First-principles data

HSE predicts that the Fe_Ga-Sc_Ga complex in gallium nitride (GaN) (charge 0, spin 5/2, about C1 symmetry, nucleus: N with 3 Ga at 1.94 to 1.95 Å and 1 Fe at 1.97 Å, 1.97 Å from the atom with the most spin, mean of 2 alike) has a ¹⁴N principal hyperfine coupling constant (smallest in magnitude) of 3.89 MHz, a ¹⁴N A-tensor eigenvalue of intermediate magnitude of 3.99 MHz, a largest-magnitude principal component of the nitrogen-14 hyperfine interaction of 6.77 MHz and a core-polarization contribution to the ¹⁴N isotropic hyperfine coupling constant of -1.46 MHz.